crystal, case, functional, remark, top-interface n-type SBH change from its stoichiometric value [eV]
short-circuited Ru(0001)/ZrO2(111)/Ru(0001) capacitor with a polar Pca2_1 film, "6 cation planes thick, hcp Ru strained to fit the film, abrupt single-domain model, polarization counted from cubic fluorite, with 1/2 O removed and 1/2 N added for each outermost cation at its top interface, polarized toward the top interface", RPBE on r2SCAN+rVV10 geometries, not checked against measurements, -0.36
wurtzite Al0.67Sc0.33N(0001) capacitor with Ru(0001) electrodes under short-circuit boundary conditions, "8 cation planes thick, ordered alloy with zigzag chains of the rarer cation, hcp Ru strained to fit the film, abrupt single-domain model, with 1/3 N added for each outermost cation at its top interface, polarized away from the top interface", r2SCAN+rVV10, not checked against measurements, 0.55
short-circuited W(110)/Hf0.5Zr0.5O2(001)/W(110) capacitor with a polar Pca2_1 film, "8 cation planes thick, ordered alloy, bcc W strained to fit the film, single domain, polarization counted from cubic fluorite, with Ga in place of all the outermost cations and 1/2 O removed for each outermost cation at its top interface, polarized away from the top interface", RPBE on r2SCAN+rVV10 geometries, not checked against measurements; an interface reacted, 1.27
short-circuited W(110)/wurtzite Al0.67Sc0.33N(0001)/W(110) capacitor, "8 cation planes thick, ordered alloy with zigzag chains of the rarer cation, bcc W strained to fit the film, abrupt single-domain model, with 1 N added for each outermost cation at its top interface, polarized away from the top interface", PBEsol on r2SCAN+rVV10 geometries, not checked against measurements; an electrode reconstructed, 1.25
short-circuited CoSi2(001)/Hf0.5Zr0.5O2(001)/CoSi2(001) capacitor with a ferroelectric Pca2_1 film and Si-terminated electrodes, "8 cation planes thick, ordered alloy, fluorite-type CoSi2 strained to fit the film, abrupt single-domain model, polarization counted from cubic fluorite, with 1/2 O removed and 1/2 N added for each outermost cation at its top interface, polarized away from the top interface", LDA on r2SCAN+rVV10 geometries, not checked against measurements; the electrode is strained by up to 5.1%, 0.00
"TiN/Al0.67Sc0.33N/TiN stack in short circuit ((0001)-oriented wurtzite film, Ti-terminated (111) electrodes)", "8 cation planes thick, ordered alloy with zigzag chains of the rarer cation, rock-salt TiN strained to fit the film, single domain, with 1/3 F added for each outermost cation at its top interface, polarized away from the top interface", PBEsol on r2SCAN+rVV10 geometries, "not checked against measurements; the electrode is strained by up to 5.6%; an interface reacted; a band edge is near the Fermi level in r2SCAN+rVV10, so carriers may spill into the film", -0.47
polar Pca2_1 ZrO2(001) slab between the Ti faces of two TiN(111) electrodes shorted together, "8 cation planes thick, rock-salt TiN strained to fit the film, abrupt single-domain model, polarization counted from cubic fluorite, with 1/2 O removed for each outermost cation at its top interface, polarized toward the top interface", LDA on r2SCAN+rVV10 geometries, "not checked against measurements; a band edge is near the Fermi level in r2SCAN+rVV10, so carriers may spill into the film; electrons in the film probably pin an interface's barrier; a band edge is near the Fermi level in r2SCAN+rVV10, so carriers may spill into the film in the reference capacitor; electrons in the film probably pin an interface's barrier in the reference capacitor", -0.02
ferroelectric orthorhombic (Pca2_1) Hf0.5Zr0.5O2(001) sandwiched between RuAl(110) electrodes under short-circuit conditions, "8 cation planes thick, ordered alloy, CsCl-type RuAl strained to fit the film, abrupt single-domain model, polarization counted from cubic fluorite, with 1/2 H added for each outermost cation at its top interface, polarized toward the top interface", TASK on r2SCAN+rVV10 geometries, not checked against measurements, 0.22
polar Pca2_1 Hf0.5Zr0.5O2(001) slab between the O faces of two RuO2(100) electrodes shorted together, "8 cation planes thick, ordered alloy, rutile RuO2 strained to fit the film, abrupt single-domain model, polarization counted from cubic fluorite, with 1/2 O removed and 1/2 N added for each outermost cation at its top interface, polarized toward the top interface", TASK on r2SCAN+rVV10 geometries, not checked against measurements; an electrode reconstructed; the film became distorted at an interface; sensitive to spin in the reference capacitor; the reference film became distorted at an interface, -0.24